DFT results

| compound | symmetry | case | method | remark | result |
|---|---|---|---|---|---|
| PbSi5Ge6 | P3m1 | +1% uniaxial strain along [0001] | PBE | - | ⟨ε_⊥⟩ -0.246 % |
| ordered Si₀.₅Sn₀.₅ | Fm3̄m | - | PET-OMat-S (machine-learned potential) | - | total energy with respect to the P3̄m1 structure 117.8 meV/atom |
| Mg3 Se1 Te2 | Imm2 | +3% axial strain in the [100] direction | PET-MAD-S 1.6 (machine-learned potential) | - | ΔE vs. the undeformed cell 3.041 meV/atom; uniaxial stress σ (positive in tension) 1.071 GPa |
| Cu2 S2 Se2 W1 | - | free-standing 2D crystal, strained -0.8% along both in-plane axes | PW91 | doubtful | ionization potential 5.47 eV |